Simulation summary

Within PBEsol, Mn2Ca3O5 [Immm] is found to have a DOS within ~0.2 eV of EF of 0.153 states/eV per atom, a spin polarization near EF of -36.43 % and a maximum local spin moment of 2.727 μ_B.

Ag3Ge [Pm-3m] was studied in r2SCAN, where its DOS within ~0.2 eV of EF equals 0.317 states/eV per atom, its Fermi velocity averaged over the Fermi surface equals 10.74 10⁵ m/s, its ħω_p (directional average) equals 7.728 eV and its ρ × λ (directional average) equals 9.458 10⁻¹⁶ Ω m².

Ru6Ge2Si [P-6] was studied in SOGGA, where its DOS within ~0.2 eV of EF equals 0.807 states/eV per atom.

A15 AuTa3 was studied in r²SCAN-L, where its DOS within ~0.2 eV of EF equals 1.457 states/eV per atom.

Zn2CuPd [Fm-3m] was studied in GAM, where its DOS within ~0.2 eV of EF equals 0.321 states/eV per atom, its Fermi velocity averaged over the Fermi surface equals 11.06 10⁵ m/s, its ħω_p (directional average) equals 8.676 eV and its ρ × λ (directional average) equals 7.444 10⁻¹⁶ Ω m².

Within AM05, YScAsTe [R3m] is found to have a DOS within ~0.2 eV of EF of 0.525 states/eV per atom and a Fermi velocity averaged over the Fermi surface of 3.643 10⁵ m/s.

InRu2Zr [Fm-3m] was studied in HISS, where its DOS within ~0.2 eV of EF equals 0.586 states/eV per atom and its Fermi velocity averaged over the Fermi surface equals 4.570 10⁵ m/s.

Heusler GaNi2V was studied in r2SCAN, where its DOS within ~0.2 eV of EF equals 0.776 states/eV per atom and its Fermi velocity averaged over the Fermi surface equals 2.635 10⁵ m/s.

Within SOGGA, ordered Sn0.25Si0.25Ge0.5 [Fmm2] (+1.5% biaxial strain in the (010) plane) is found to have a DOS within ~0.2 eV of EF of 0.067 states/eV per atom, a strain energy per atom of 3.187 meV/atom and a mean biaxial stress (tension positive) of 1.361 GPa.

Within r²SCAN+SOC, AuTi3 [Cmcm] (on the lattice of Ti3Rh) is found to have a DOS within ~0.2 eV of EF of 1.011 states/eV per atom.

W3Hf [P4/mmm] was studied in LDA (VWN), where its DOS within ~0.2 eV of EF equals 0.802 states/eV per atom and its Fermi velocity averaged over the Fermi surface equals 5.857 10⁵ m/s.

MoSi [P213] was studied in vdW-DF-C09, where its DOS within ~0.2 eV of EF equals 0.680 states/eV per atom.

Within OFR2, GaNi2Y2 [Immm] (+1.5% biaxial strain in the (001) plane) is found to have a DOS within ~0.2 eV of EF of 0.671 states/eV per atom, a strain energy per atom of 3.708 meV/atom and a mean biaxial stress (tension positive) of 2.309 GPa.

Within r2SCAN, RhNiCuAl3 [P4mm] is found to have a DOS within ~0.2 eV of EF of 0.285 states/eV per atom.

Zn2AuLaGe [I4mm] was studied in PBEsol, where its DOS within ~0.2 eV of EF equals 0.410 states/eV per atom, its VRH shear modulus G equals 37.91 GPa, its VRH-averaged elastic modulus E equals 100.1 GPa, its C11 equals 145.5 GPa, its C12 equals 52.03 GPa and its C13 equals 78.71 GPa.

PtCuPSe2 [Cmc21] was studied in PBEsol, where its DOS within ~0.2 eV of EF equals 0.128 states/eV per atom.